First-principles data

## Na2LiIrCl6 (space group R3), neutral Na interstitial, 40-atom host supercell
r²SCAN results
max. displacement of host atoms: 0.181 Å